Calculated properties

harmonic transition-state theory on RPBE//rev-vdW-DF2 predicts that the decomposition of surface-bound N₂O to surface-bound NO and N on Mo(110) with 4.5 coadsorbed N(CH₃)₂ per nm² (periodic surface cell of 1.12 square nanometres) (remark: the layer rearranges into a higher form than its reference, and a lower one may exist; any barrier to entering the layer is left out; no saddle, as the path falls straight to the products) has a log10 of the reaction probability per collision from the gas (300 °C, if the layer doesn't block it) of 0.0.